PBEsol+SOC run on CoPt4Zn (#123), (110)-oriented surface, 5.8 Å film finished: net magnetic moment μ = 0.46 μ_B/atom
HSE06 run on Sr2MnGe2O7 (#113), N_O (site 2 of 3), 1 in 28 (remark: doubtful: it includes the strain energy of another functional's geometry) finished: energy of substitution = 5.55 eV
optB88-vdW run on Ga3AlP2As2 (#42), As_P^0, 32-atom cell, from the pure elements (remark: doubtful: it includes the strain energy of another functional's geometry) finished: formation enthalpy = 0.30 eV
HSE06 run on Pd2Ni2SnGe (#2) finished: computed band gap = 0.00 eV
TM run on BaAu3Si (#107), (100)-oriented surface, 4.7 Å film (remark: doubtful: it includes the strain energy of another functional's geometry) finished: surface formation energy = 0.91 J/m²
LDA run on SrAg5In, thin (100)-oriented layer, about 7 Å thick, with Hg for the outermost Ag (remark: doubtful) finished: electronic density of states near the Fermi level (within about 0.2 eV) = 0.292 states/eV per atom
SevenNet-l3i5 (machine-learned potential) run on A15 V3Pd (#223) finished: isotropic aggregate V_P = 5.642 km s⁻¹, isotropic aggregate V_S = 2.361 km s⁻¹, θ_D from the mean sound velocity = 330.3 K
PBEsol run on Ti2Ni2AlBi (#122) finished: unit cell dimension a = 5.842 angstrom, unit-cell parameter c = 11.67 angstrom, ρ = 7.492 g/cm³, mean nearest-neighbour distance = 2.452 angstrom, shortest interatomic distance = 2.414 angstrom